Calculated properties

We ran HSE06 (partly with r2SCAN force constants) + T-matrix on Sn$_{\mathrm{Si}}$ in 3C-SiC [F$\bar{4}$3m] (neutral) (remark: not checked against measurements; from a small supercell, whose images affect the defect strongly) and found that its lowest resonance frequency of phonon scattering from scattering phase shifts, sharp and broad resonances alike is 4.8 THz.
When Li on In's site in ZnInGaO4 [R3m] (ordered model, charge -2) is calculated with HSE06 (partly with r2SCAN force constants) + T-matrix (remark: not checked against measurements; the defect's scattering is probably a little low; a charged defect's resonance can depend on the cell's size; the real, disordered material conducts heat much less well; rough, as an atom is too loosely held to be harmonic), the lowest resonance frequency of phonon scattering from scattering phase shifts, sharp and broad resonances alike is 3.1 THz.
We ran PBEsol (partly with r2SCAN force constants) + T-matrix on Br$_{\mathrm{O}}$ in alpha-Al$_2$O$_3$ (charge +1) (remark: not checked against measurements; the defect's scattering is probably a little low; a charged defect's resonance can depend on the cell's size) and found that its lowest resonance frequency of phonon scattering from scattering phase shifts, sharp and broad resonances alike is 3.8 THz.
We ran HSE06 (partly with r2SCAN force constants) + T-matrix on La$_{\mathrm{In}}$ in bixbyite In$_2$O$_3$ [Ia$\bar{3}$] (C2-symmetric In site, charge +2) (remark: not checked against measurements; the defect's scattering is probably a little low; a charged defect's resonance can depend on the cell's size) and found that its lowest resonance frequency of phonon scattering from scattering phase shifts, sharp and broad resonances alike is 1.9 THz.
When As on N's site in wurtzite GaN [P63mc] (charge +1, 1 unpaired electron) is calculated with r2SCAN + T-matrix (remark: not checked against measurements; the defect's scattering is probably a little low; a charged defect's resonance can depend on the cell's size; leaves out scattering by the defect's spin or reorientation; rough, as its electronic state depends on the k-points; sensitive to a small gap between the defect's levels), the lowest resonance frequency of phonon scattering from scattering phase shifts, sharp and broad resonances alike is 3.2 THz.
When Ti$_{\mathrm{Al}}$ in wurtzite AlN [P6$_3$mc] (charge -1, 2 unpaired electrons) is calculated with r2SCAN + T-matrix (remark: not checked against measurements; the defect's scattering is probably a little low; a charged defect's resonance can depend on the cell's size; leaves out scattering by the defect's spin or reorientation), the lowest resonance frequency of phonon scattering from scattering phase shifts, sharp and broad resonances alike is 3.7 THz.
We ran HSE06 (partly with r2SCAN force constants) + T-matrix on Ge$_{\mathrm{Mg}}$ in rock-salt MgO (charge +2) (remark: not checked against measurements; the defect's scattering is probably a little low; a charged defect's resonance can depend on the cell's size) and found that its lowest resonance frequency of phonon scattering from scattering phase shifts, sharp and broad resonances alike is 11 THz.
We ran HSE06 (partly with r2SCAN force constants) + T-matrix on Zn$_{\mathrm{Si}}$ in zinc-blende GeSi [F$\bar{4}$3m] (ordered model, charge -2) (remark: not checked against measurements; the real, disordered material conducts heat much less well) and found that its lowest resonance frequency of phonon scattering from scattering phase shifts, sharp and broad resonances alike is 2.4 THz.
We ran r2SCAN + T-matrix on Er on Si's site in β-Si3N4 [P63/m] (charge -1) (remark: not checked against measurements; the defect's scattering is probably a little low; a charged defect's resonance can depend on the cell's size; this method makes the pure crystal's conductivity far too high) and found that its lowest resonance frequency of phonon scattering from scattering phase shifts, sharp and broad resonances alike is 2.4 THz.
We ran r2SCAN + T-matrix on F$_{\mathrm{As}}$ in cubic InAs [F$\bar{4}$3m] (charge +2, F relaxed off the site) (remark: not checked against measurements; the defect's scattering is probably a little low; a charged defect's resonance can depend on the cell's size; the host's gap nearly or wholly closes in this functional; rough, as a distortion around the defect is nearly unstable) and found that its lowest resonance frequency of phonon scattering from scattering phase shifts, sharp and broad resonances alike is 1.2 THz.